DFT results

| compound | symmetry | system | theory | remark | result |
|---|---|---|---|---|---|
| monoclinic TiWO3 (100) surface | C2/m | 15.6 Å film | DFT-PBEsol | - | vacuum work function 4.28 eV |
| V2MoCr | Fm-3m | (110) surface, 12.6 Å film | r²SCAN+rVV10 | - | surface energy per unit area 3.29 J/m² |
| Hf2ZrTaSi2 | Fmm2 | - | DFT-r2SCAN | - | near-Fermi-level density of states (DOS, window half-width ≈ 0.2 eV) 0.397 states/eV per atom |
| rhombohedral FrRuF6 (11-20) surface | R-3m | 4.1 Å film | HISS | - | calculated band gap 4.97 eV |
| monoclinic Au5Zn2Al2 (001) surface | C2/m | 20.7 Å film | DFT-r2SCAN | - | avg. NN distance rNN 2.592 Å; film thickness measured between the outermost atomic centers 18.84 Å; minimum interatomic distance 2.510 Å |
| rhombohedral Ta3V3Rh2 | R32 | - | DFT-HSE06 | doubtful: it includes the strain energy of another functional's geometry | E_form -0.42 eV atom⁻¹ |
| cubic CuBC4N4 (copper(I) tetracyanoborate) | P-43m | As atom occupying a B lattice site, 1 in 4 | DFT-HSE06 | - | calculated largest Eg near the Fermi energy 3.880 eV; calculated occupied-unoccupied gap 3.880 eV |
| tetragonal SrPd2GaSi (100) surface | P4/nmm | 4.3 Å film | DFT-r2SCAN | - | vacuum work function 3.37 eV |